Simulation summary

trigonal ThIBr (space group P3m1) by r2SCAN+rVV10 => formation enthalpy -1.4 eV per atom
Na3LaY2Se6 (space group C2/m) by r2SCAN+rVV10 => shear elastic modulus 27.2 GPa, elastic modulus 67.0 GPa, Poisson's ratio 0.23, density 4.55 g/cm³, B 40.8 GPa, universal elastic anisotropy index 0.40
Ca2Pt2As (space group Immm) by r²SCAN => electron occupation of the 5d subshell per platinum atom 9.3, occupied Pt 5d band centre relative to E_F -3.31 eV, electron occupation of the 4s subshell per arsenic atom 1.8, occupied As 4s band centre relative to E_F -11.32 eV, electron occupation of the 4p subshell per arsenic atom 4.2, occupied As 4p band centre relative to E_F -3.59 eV
monoclinic Cs2RbKBr4 (space group P2/m) by r2SCAN+rVV10 => size of the K NMR quadrupolar coupling C_Q 0.601 MHz, highest NQR transition frequency for K 0.305 MHz
tetragonal Y2Pt4AuSi3 (space group P-4m2) by r²SCAN => hyperbolic window width 0.00 eV, ⟨ε_2^inter⟩ (800–2500 nm) 32
triclinic Co2FeV3(PO4)6 (space group P1) by r2SCAN+U => net magnetization 0.14 T
triclinic ReP2O7 (space group P-1) by r²SCAN => average electron effective mass 4.20 m_e
Ba4InTe5 (space group I4) by r2SCAN+rVV10 => effective mass of holes in the a–b plane 2.5 m_e, hole mass parallel to the c-axis 3.5 m_e
orthorhombic TlPaNpO6 (space group Imma) by r²SCAN => average electron effective mass 4.80 m_e
hexagonal SrPtCu4 (space group P-6m2) by r²SCAN (remark: metallic, and in good metals electrons carry most of the heat) => Wiedemann–Franz estimate of κ_e at T = 300 K 74 W m-1 K-1, ratio of bulk to shear moduli (K/G) 2.55, longitudinal elastic wave velocity (v_l) 4.27 km/s, transverse wave speed c_T 2.17 km/s, mean sound speed 2.43 km/s, Debye temperature 286 K, κ_ph,min 0.75 W m-1 K-1
Nb4VRh5 (space group P4/mmm) by r²SCAN => V/N 15 Å^3/atom
hexagonal Hg3AsS4Cl (space group P63mc) by r²SCAN => size of the Cl NMR quadrupolar coupling C_Q 1.39 MHz, highest NQR transition frequency for Cl 0.697 MHz
monoclinic K2Ti4O9 (potassium tetratitanate) (space group C2/m) by r2SCAN+SOC => valence-band spin splitting 0.00 meV, valence-band spin-splitting constant 0.00 eV Å, conduction-electron spin splitting 0.00 meV, spin-splitting coefficient α for conduction electrons 0.00 eV Å
CdTaSbO6 (space group P-31c) by r²SCAN => main component V_zz of the EFG tensor at Sb 2.89 ×10²¹ V/m², Sb-site field-gradient asymmetry parameter 0.00, size of the Sb NMR quadrupolar coupling C_Q 37.9 MHz, highest NQR transition frequency for Sb 11.4 MHz, main component V_zz of the EFG tensor at O 6.43 ×10²¹ V/m², O-site field-gradient asymmetry parameter 0.76
monoclinic K2PtS15 (space group Cc) by r2SCAN+rVV10 => hole band mass in a direction inclined at 11° to [100] 3.6 m_e, m*_h,b 6.4 m_e, valence-band hole effective mass at an angle of 11° to the reciprocal axis c* 9.0 m_e
tetragonal PdPt7Ge2Bi2 (space group I4/mmm) by r²SCAN => ε″ (interband, 0.5 eV) 96, ε″ (interband, 0.75 eV) 60, ε″ (interband, 1 eV) 49, ε″ (interband, 1.25 eV) 41, ε″ (interband, 1.5 eV) 32, ε″ (interband, 2 eV) 19
NaAgCuF5 (space group P-1) by r2SCAN+U => V/N 13 Å^3/atom
tetragonal Hf4GaSb (space group P4/mcc) by r²SCAN => ε″ (interband, 3 eV) 15, ε″ (interband, 5 eV) 8.1
tetragonal CaNiIrSi2 (space group I-4m2) by r²SCAN => electron occupation of the 3d subshell per nickel atom 8.9, occupied Ni 3d band centre relative to E_F -2.53 eV, electron occupation of the 5d subshell per iridium atom 8.2, occupied Ir 5d band centre relative to E_F -3.74 eV, electron occupation of the 3p subshell per silicon atom 3.2, occupied Si 3p band centre relative to E_F -3.96 eV
orthorhombic Zr3BBi (space group Cmcm) by r²SCAN => formation enthalpy -0.6 eV per atom
orthorhombic RbLaZnS3 (space group Cmcm) by r2SCAN+rVV10 => size of the La NMR quadrupolar coupling C_Q 41.3 MHz, highest NQR transition frequency for La 8.82 MHz, main component V_zz of the EFG tensor at Zn -5.51 ×10²¹ V/m², Zn-site field-gradient asymmetry parameter 0.07, size of the Zn NMR quadrupolar coupling C_Q 16.3 MHz, highest NQR transition frequency for Zn 4.87 MHz
tetragonal Rb2NiO2 (space group I4/mmm) by r2SCAN+U => effective mass of holes in the a–b plane 3.1 m_e
orthorhombic MgScO(BO3) (space group Pnma) by r²SCAN => electron occupation of the 3d subshell per scandium atom 1.2, occupied Sc 3d band center relative to the valence band maximum -2.50 eV, electron occupation of the 2p subshell per boron atom 1.0, occupied B 2p band center relative to the valence band maximum -4.38 eV, electron occupation of the 2p subshell per oxygen atom 5.1, occupied O 2p band center relative to the valence band maximum -2.47 eV
Cu3AlTe4 (space group I-42m) by r2SCAN+rVV10 => shear elastic modulus 13.9 GPa, elastic modulus 38.7 GPa, Poisson's ratio 0.40, density 5.86 g/cm³, B 61.6 GPa, universal elastic anisotropy index 1.4